- reaction ScCp2* → Sc(cyclo[CCHCHCHCH])(Cp)* + H* on Sc/Si-terminated ScSi(010) (axes c < a < b): harmonic transition-state theory on r2SCAN+rVV10//rev-vdW-DF2 (remark: the same calculation in rev-vdW-DF2 missed its lab check on barriers) log10 of the rate constant of the forward reaction in s⁻¹ at 200 °C 6.8, log10 of the rate constant of the forward reaction in s⁻¹ at 300 °C 7.9, log10 of the rate constant of the forward reaction in s⁻¹ at 400 °C 8.7, 300 °C reverse rate constant per site at unit coverages, log10(k/s⁻¹) 4.0
- HfO2/SiO2 on Si(001), O atom (bonded to 3 Hf at 2.04 to 2.16 Å; 2.2 Å from the defect's centre; 4.5 Å into the amorphous HfO2 from the SiO2/HfO2 interface nearest the channel's lower face) at an O vacancy (charge 0; 4.5 Å into the amorphous HfO2 from the SiO2/HfO2 interface nearest the channel's upper face) in a stack: r2SCAN ΔSCF on HSE06 geometries (remark: atoms' shifts narrowly missed their lab check; one small model of the interface; without the defect, a final state kept from drawing electrons into an empty level; a final state kept from drawing electrons into an empty level) O 1s core-level shift relative to the same atom in the defect-free structure -0.10 eV
- the reaction CH3CHCHC* → CH3CCHC* + H* on Al/Ru-terminated RuAl(110): RPBE//rev-vdW-DF2 intrinsic activation energy of the surface step, from the adsorbed reactant 0.78 eV
- bare Mo(110), surface Mo atom (bonded to 10 Mo, and to C of the adsorbate; level with the adsorbate-free surface's top heavy atom; one of 2 alike) beside intact adsorbed SiPh(OMe)3, coverage 0.65 per nm²: RPBE ΔSCF on r2SCAN+rVV10 geometries (remark: its lab check passed, but had no case like this) Mo 3d5/2 binding energy (referenced to the Fermi level, calibrated to one measured line) 227.68 eV, ΔBE(Mo 3d5/2) vs. the substrate peak -0.22 eV
- H adatom on Al/Sc-terminated Al3Sc(111) at an initial Sc adatom coverage of 10.3 nm⁻², A = 1.16 nm²: RPBE//rev-vdW-DF2 (remark: the same calculation in rev-vdW-DF2 missed its lab check on clean surfaces; the program warned about an electronic state) formation energy referenced to gas-phase H2 -0.89 eV, change in adsorption energy relative to the clean surface (positive = weaker binding) -0.59 eV
- zinc-blende GaP (space group F-43m), Sb on Ga's site, in its lowest form at each charge: HSE06 (remark: not checked against measurements) thermodynamic transition level ε(+1/0) relative to the valence band maximum at a hydrostatic volumetric strain of -1.5% 1.458 eV, thermodynamic transition level ε(+1/0) relative to the valence band maximum at a hydrostatic volumetric strain of +1.5% 1.415 eV, defect level E(+1/0) − Ev, (001) biaxial strain of +2% 1.255 eV, ε(+1/0) − E_VBM under [110] uniaxial stress at +1% strain 1.365 eV
- the reaction N2H4* → 2 NH2* on Ru(0001) precovered with 1.3 cod per nm², 1.59 nm² cell, cod: 1,5-cyclooctadiene: rev-vdW-DF2 (remark: this method missed its lab check on clean surfaces' barriers; any barrier to entering the layer is left out) ETS relative to the gas-phase reactant -1.07 eV
- amorphous indium gallium oxide with an atomic In:Ga ratio of 2:1, O atom (bonded to 3 In and 1 Ga; 3.92 Å from the defect) at interstitial H (charge -1; as a hydroxyl; nearest metals Ga at 2.5 Å, In at 2.6 Å, In at 2.7 Å, Ga at 2.8 Å and In at 3.5 Å): LAK on r2SCAN geometries (remark: such values missed their lab check; a learned potential made the glass; it may ionize in a larger cell; metals trap two of the electrons, and in HSE06 such forms are almost never as stable as charge +1) oxygen-17 quadrupolar coupling C_Q -1.98 MHz
- ZrB2 (space group P6/mmm), decohesion between adjacent (10-11) planes, AlB2 prototype, cleavage between planes spaced 1.45 Å, both surfaces ending in B: r2SCAN (remark: not checked against measurements) relaxed work of separation W_sep in the 1×1 surface cell (both surfaces combined) 5.89 J m-2, ideal work of separation W_sep to create two unrelaxed surfaces 6.34 J m-2, theoretical cohesive strength for rigid-block separation 47.9 GPa, opening δ at σ_max 0.53 Å, ideal work of separation per severed bond (no relaxation) 0.80 eV
- InP, V_In–O_P pair, charge -1, spin 1/2, about Cs symmetry, nucleus: P with 4 In at 2.56 to 2.57 Å, 4.05 Å from the atom with the most spin: HSE06 (remark: the isotropic part lacks core polarization) smallest-magnitude principal value of the ³¹P hyperfine tensor 15.4 MHz, middle principal phosphorus-31 HFC value by magnitude 15.9 MHz, strongest principal phosphorus-31 hyperfine coupling 58.8 MHz
- amorphous multicomponent oxide with In, Ga and Zn cations in a mole ratio of 2:1:2, O atom (bonded to 2 In and 2 Zn at 1.91 to 2.20 Å), pristine structure from quench run 7: LAK on r2SCAN geometries (remark: such values missed their lab check; a learned potential made the glass) oxygen-17 quadrupolar coupling C_Q -2.16 MHz
- CH4 adsorbed on Si(111), with one F on each top Si atom, coverage 0.87 per nm², intact: r2SCAN+rVV10 (remark: not checked against measurements; an idealized termination) binding energy to the surface (negative if bound) -0.09 eV
- non-crystalline SnO2, one H2 molecule, at one cell's bottleneck, in a ring of 4 Sn and 4 O atoms, centred 1.82 Å from the nearest atom of the undisturbed glass, closest contact H to O 1.87 Å, at the transition state: r2SCAN+rVV10 (remark: a learned potential made the glass; bonds of the glass change; for the intact gas, which may also react with the glass) net charge of the molecule from Bader analysis -0.02 e, bond length r of the molecule 0.746 Å, maximum displacement d_max of any glass atom 0.87 Å, deformation energy of the glass 0.57 eV, strain energy still stored in the matrix after removal of the gas species 0.14 eV
- Si0.5Ge0.5(100) surface with OH bound to the Si atom and H to the Ge atom of each dimer, on alternating sides of the row, F atom (bonded to B; one of 3 alike) of intact adsorbed BF3, surface coverage 0.82 nm⁻²: PBEsol ΔSCF on r2SCAN+rVV10 geometries (remark: its lab check passed, but had no case like this; one random arrangement of the alloy) binding energy Eb of the fluorine 1s level with respect to the vacuum level of the surface without adsorbates (calibrated to one measured line) 690.58 eV
- the reaction cyclo[C(CH3)CH2CH2CH2CH2]* → cyclo[C(CH3)CH2CH2CH2CH]* + H* on Al-terminated D023-ZrAl3(110): rev-vdW-DF2 (remark: this method missed its lab check) intrinsic activation energy of the surface step, from the adsorbed reactant 1.06 eV
- gas-phase reaction SiHCl2NH2 + NH3 → SiHCl(NH2)2 + HCl: ωB97M-V//ωB97X-D3(BJ) Eckart tunneling coefficient of the highest-lying transition state at 100 °C 1, Eckart tunneling coefficient of the highest-lying transition state at 200 °C 1, Eckart tunneling coefficient of the highest-lying transition state at 300 °C 1, Eckart tunneling coefficient of the highest-lying transition state at 400 °C 1